LDA run on Sr4H5F3 (P-43m) finished: formation enthalpy = -2.0 eV/atom
LDA run on ordered In0.25Al0.25Ga0.5As0.5Sb0.5 (Pm, no. 6) finished: formation enthalpy = -0.2 eV/atom